Computed values

[PET-OMAD-S (machine-learned potential)] tetragonal Mg2 Si2 Y1 (P4/mmm, #123): wavenumber of the lowest-lying optical phonon at the Brillouin zone centre (negative if imaginary) = 137.9 cm⁻¹
[PET-OMAD-S (machine-learned potential)] tetragonal N1 Nb1 O2 Sr1 (P4mm, #99): wavenumber of the lowest-lying optical phonon at the Brillouin zone centre (negative if imaginary) = 131.4 cm⁻¹
[PBEsol] Sr2NiCuSb2 (P-6m2), +2.4% biaxial strain in the (0001) plane: wavenumber of the lowest-lying optical phonon at the Brillouin zone centre (negative if imaginary) = 62.30 cm⁻¹
[PBEsol] tetragonal Mo2 Si1 (I4/mcm, #140), [100]–[001] shear strain: +3.6%: wavenumber of the lowest-lying optical phonon at the Brillouin zone centre (negative if imaginary) = 139.9 cm⁻¹
[MACE-MPA-0+D3(BJ) (machine-learned potential)] rhombohedral Ga2 O5 Zn2 (R3m, #160): wavenumber of the lowest-lying optical phonon at the Brillouin zone centre (negative if imaginary) = 63.66 cm⁻¹
[CHGNet 0.3.0 (machine-learned potential)] monoclinic Hf1 O7 Si2 V1 (C2, #5): wavenumber of the lowest-lying optical phonon at the Brillouin zone centre (negative if imaginary) = 103.8 cm⁻¹
[PBEsol] kotulskite (palladium monotelluride) (P6_3/mmc, #194), uniaxial strain ∥ [1-100]: +2.4%, transverse dimensions constant: wavenumber of the lowest-lying optical phonon at the Brillouin zone centre (negative if imaginary) = 61.39 cm⁻¹
[PBEsol] rhombohedral As4 Ga3 In2 N1 (R3m, #160): wavenumber of the lowest-lying optical phonon at the Brillouin zone centre (negative if imaginary) = 34.56 cm⁻¹
[r2SCAN] hexagonal H6 K2 Zr1 (P-62m, #189): wavenumber of the lowest-lying optical phonon at the Brillouin zone centre (negative if imaginary) = 85.04 cm⁻¹, average high-frequency dielectric constant = 3.599, orientationally averaged refractive index in the long-wavelength limit = 1.897, optical anisotropy Δn (n_e − n_o) = 0.210
[PBEsol] trigonal Al2 C2 La1 (P-3m1, #164): wavenumber of the lowest-lying optical phonon at the Brillouin zone centre (negative if imaginary) = 177.8 cm⁻¹, phonon resistivity ρ_ph perpendicular to c at T = 300 K = 12.41 uOhm cm, e-ph resistivity at 300 K (I ∥ c) = 146.3 uOhm cm, electron-phonon mass enhancement parameter λ = 0.322, conduction-electron mean free path at 300 K = 9.386 nm
[Stillinger-Weber (force field)] monoclinic ordered Hg0.5Cd0.5Se (Cm, #8), at a pressure of 4 GPa: wavenumber of the lowest-lying optical phonon at the Brillouin zone centre (negative if imaginary) = 53.84 cm⁻¹
[r2SCAN] tetragonal Fe4 Pd5 (I4/mmm, #139): wavenumber of the lowest-lying optical phonon at the Brillouin zone centre (negative if imaginary) = 60.76 cm⁻¹
[PBEsol] tetragonal Ca1 Hf1 N2 (I-42d, #122): wavenumber of the lowest-lying optical phonon at the Brillouin zone centre (negative if imaginary) = 167.1 cm⁻¹, average high-frequency dielectric constant = 5.923, orientationally averaged refractive index in the long-wavelength limit = 2.434
[SevenNet-0+D3(BJ) (machine-learned potential)] Pb3Zr2SnO9 (P3m1): wavenumber of the lowest-lying optical phonon at the Brillouin zone centre (negative if imaginary) = -48.63 cm⁻¹
[r2SCAN] cubic Al4 Gd1 Y1 (F-43m, #216): wavenumber of the lowest-lying optical phonon at the Brillouin zone centre (negative if imaginary) = 134.6 cm⁻¹
[Stillinger-Weber (force field)] orthorhombic ordered Hg0.5Zn0.5S (Pna2_1, #33), +2% biaxial strain in (001), no Poisson relaxation: wavenumber of the lowest-lying optical phonon at the Brillouin zone centre (negative if imaginary) = 57.43 cm⁻¹